Calculated properties

[r2SCAN+rVV10] Ca2CuTa3N6 in R-3m: photon-energy span of the optically clear window above the lowest-lying plasmon mode = 0.09 eV, hyperbolic bandwidth = 0.00 eV, C* = 9, CIELAB L* = 61, a* (CIE 1976 L*a*b*) = -8, b* = 2
[r2SCAN+rVV10] rhombohedral K₃C₄S in R3̄m, no. 166: photon-energy span of the optically clear window above the lowest-lying plasmon mode = 1.55 eV, hyperbolic bandwidth = 0.47 eV, C* = 22, CIELAB L* = 23, a* (CIE 1976 L*a*b*) = 17, b* = -13
[r2SCAN+rVV10] rhombohedral Li₁₇Mg₅Pd₇Ge₇Te₄ in R3m, no. 160: photon-energy span of the optically clear window above the lowest-lying plasmon mode = 0.35 eV, hyperbolic bandwidth = 0.00 eV, C* = 46, CIELAB L* = 41, a* (CIE 1976 L*a*b*) = 42, b* = -19
[DFT-r2SCAN] orthorhombic In₃SnO₆ in Ibca, no. 73: photon-energy span of the optically clear window above the lowest-lying plasmon mode = 2.91 eV, hyperbolic bandwidth = 0.00 eV, C* = 20, CIELAB L* = 16, a* (CIE 1976 L*a*b*) = 12, b* = -16
[DFT-r2SCAN] trigonal Ca₄Sc₂O₅ in P3̄m1, no. 164: photon-energy span of the optically clear window above the lowest-lying plasmon mode = 2.53 eV, hyperbolic bandwidth = 0.13 eV, C* = 38, CIELAB L* = 77, a* (CIE 1976 L*a*b*) = -6, b* = 37
[r2SCAN+rVV10] rhombohedral Ba₄Bi₃HgO₁₂ in R3̄, no. 148: photon-energy span of the optically clear window above the lowest-lying plasmon mode = 0.59 eV, hyperbolic bandwidth = 0.52 eV, C* = 3, CIELAB L* = 49, a* (CIE 1976 L*a*b*) = 3, b* = 0.0
[r2SCAN+rVV10] monoclinic Ho₃AsSeS in C2/m, no. 12: photon-energy span of the optically clear window above the lowest-lying plasmon mode = 0.10 eV, hyperbolic bandwidth = 0.00 eV, C* = 48, CIELAB L* = 46, a* (CIE 1976 L*a*b*) = 48, b* = -3
[DFT-r2SCAN] tetragonal ordered Ag₄Br₀.₅Cl₀.₅ in P4/nmm, no. 129: photon-energy span of the optically clear window above the lowest-lying plasmon mode = 0.00 eV, hyperbolic bandwidth = 0.36 eV, C* = 25, CIELAB L* = 88, a* (CIE 1976 L*a*b*) = -6, b* = 24
[DFT-r2SCAN] trigonal Hf₂CCl₂ in P3̄m1, no. 164: photon-energy span of the optically clear window above the lowest-lying plasmon mode = 0.00 eV, hyperbolic bandwidth = 1.00 eV, C* = 25, CIELAB L* = 71, a* (CIE 1976 L*a*b*) = 5, b* = 25
[DFT-r2SCAN] cubic Ca₂CoH₆ in Fm3̄m, no. 225: photon-energy span of the optically clear window above the lowest-lying plasmon mode = 0.00 eV, C* = 22, CIELAB L* = 39, a* (CIE 1976 L*a*b*) = -19, b* = 11, smallest eigenvalue of the plasma frequency tensor = 0.54 eV
[DFT-r2SCAN] ZnSc8Hf6N15 in R-3m: photon-energy span of the optically clear window above the lowest-lying plasmon mode = 0.75 eV, hyperbolic bandwidth = 0.00 eV, C* = 62, CIELAB L* = 43, a* (CIE 1976 L*a*b*) = 61, b* = -5
[DFT-r2SCAN] trigonal CuZnSe₂ in P3m1, no. 156: photon-energy span of the optically clear window above the lowest-lying plasmon mode = 0.00 eV, hyperbolic bandwidth = 0.00 eV, C* = 16, CIELAB L* = 33, a* (CIE 1976 L*a*b*) = -1, b* = -16
[DFT-r2SCAN] rhombohedral Ca₂Nd₂O₃N in R3̄m, no. 166: photon-energy span of the optically clear window above the lowest-lying plasmon mode = 1.15 eV, hyperbolic bandwidth = 1.28 eV, C* = 25, CIELAB L* = 62, a* (CIE 1976 L*a*b*) = 6, b* = 25
[r2SCAN+rVV10] tetragonal NaCuSeF in P4/nmm, no. 129: photon-energy span of the optically clear window above the lowest-lying plasmon mode = 0.16 eV, hyperbolic bandwidth = 0.77 eV, C* = 24, CIELAB L* = 60, a* (CIE 1976 L*a*b*) = 2, b* = 24
[r2SCAN+rVV10] LuMg2S3 in P-3m1: photon-energy span of the optically clear window above the lowest-lying plasmon mode = 0.00 eV, hyperbolic bandwidth = 0.88 eV, C* = 21, CIELAB L* = 43, a* (CIE 1976 L*a*b*) = 20, b* = -6
[DFT-r2SCAN] Mg3TaO2N2 in P4/mmm: photon-energy span of the optically clear window above the lowest-lying plasmon mode = 0.89 eV, hyperbolic bandwidth = 0.20 eV, C* = 66, CIELAB L* = 55, a* (CIE 1976 L*a*b*) = 46, b* = 48